First-principles data

At the LAK + Landauer transport level, the Σ9 (221) symmetric tilt grain boundary about the [1$\bar{1}$0] axis in CsCl-type RuAl with Ti in place of Al (solute coverage 3.75 atoms/nm²) (remark: the same calculation in r2SCAN missed its lab check on pure metals' clean boundaries; the solute hardly binds there; the solute's site lies off the boundary plane; may not be converged) shows an excess specific resistance relative to the clean boundary of 0.147 fΩ m², a resistance–area product (RA) of 1.05 fΩ m², a ⟨R⟩, average electron reflection probability of 59.1 % and an areal Landauer conductance of 0.5636 ×10¹⁵ S/m².
At the PBEsol + Landauer transport level, a CsCl-type NiAl bicrystal with Si-for-Al substitution at its Σ5 (210)[001] symmetric tilt boundary (solute coverage 2.73 atoms/nm²) (remark: the same calculation in r2SCAN missed its lab check on pure metals' clean boundaries; may not be converged) shows an excess specific resistance relative to the clean boundary of 0.055 fΩ m², a resistance–area product (RA) of 0.838 fΩ m², a ⟨R⟩, average electron reflection probability of 46.2 % and an areal Landauer conductance of 0.5510 ×10¹⁵ S/m².
According to r²SCAN + Landauer transport, F at the Σ3 (112)[1$\bar{1}$0] twin (coherent, symmetric tilt) in bcc W (W-site substitution, solute areal density 8.13 nm⁻²) (remark: this method missed its lab check on pure metals' clean boundaries; the solute changed the boundary's structure; may not be converged) has an excess specific resistance relative to the clean boundary of 1.35 fΩ m², a resistance–area product (RA) of 2.35 fΩ m², a ⟨R⟩, average electron reflection probability of 66.3 % and an areal Landauer conductance of 0.2826 ×10¹⁵ S/m².
At the r²SCAN + Landauer transport level, Sn impurity at the hcp Ru (11$\bar{2}$2)[1$\bar{1}$00] symmetric tilt GB (Ru-site substitution, solute areal density 1.06 nm⁻²) (remark: this method missed its lab check on pure metals' clean boundaries; may not be converged) shows an excess specific resistance relative to the clean boundary of 0.108 fΩ m², a resistance–area product (RA) of 0.500 fΩ m², a ⟨R⟩, average electron reflection probability of 45.7 % and an areal Landauer conductance of 0.9137 ×10¹⁵ S/m².
At the r²SCAN + Landauer transport level, Co at the Σ9 (114)[1$\bar{1}$0] symmetric tilt boundary in face-centred cubic Ir (Ir-site substitution, solute areal density 3.19 nm⁻²) (remark: this method missed its lab check on pure metals' clean boundaries; a lower structure may exist; the functionals differ widely on the added resistance; what a magnetic solute adds depends strongly on the functional; may not be converged) shows an excess specific resistance relative to the clean boundary of 0.052 fΩ m², a resistance–area product (RA) of 0.602 fΩ m², a ⟨R⟩, average electron reflection probability of 55.3 % and an areal Landauer conductance of 0.9177 ×10¹⁵ S/m².
At the PBEsol + Landauer transport level, Zn at the Σ9 (114)[1-10] symmetric tilt grain boundary in fcc Cu (substituting for Cu, 0.92 solute atoms per nm²) (remark: the same calculation in r2SCAN missed its lab check on pure metals' clean boundaries; a lower structure may exist; may not be converged) shows an excess specific resistance relative to the clean boundary of -0.001 fΩ m², a resistance–area product (RA) of 0.117 fΩ m², a ⟨R⟩, average electron reflection probability of 11.7 % and an areal Landauer conductance of 1.003 ×10¹⁵ S/m².
At the PBEsol + Landauer transport level, the Ta impurity in the coherent twin boundary (Σ3 [1$\bar{1}$0](111) symmetric tilt) of FCC Rh (Rh-site substitution, solute areal density 1.33 nm⁻²) (remark: the same calculation in r2SCAN missed its lab check on pure metals' clean boundaries; may not be converged) shows an excess specific resistance relative to the clean boundary of 0.0662 fΩ m², a resistance–area product (RA) of 0.144 fΩ m², a ⟨R⟩, average electron reflection probability of 24.1 % and an areal Landauer conductance of 1.672 ×10¹⁵ S/m².
According to r²SCAN + Landauer transport, substitutional Mo on Cu sites at the θ-CuAl$_2$ (112)[1$\bar{1}$0] symmetric tilt boundary (solute coverage 1.21 atoms/nm²) (remark: this method missed its lab check on pure metals' clean boundaries; may include another fault beside the boundary; a lower structure may exist; may not be converged) has an excess specific resistance relative to the clean boundary of 0.322 fΩ m², a resistance–area product (RA) of 0.910 fΩ m², a ⟨R⟩, average electron reflection probability of 47.5 % and an areal Landauer conductance of 0.5219 ×10¹⁵ S/m².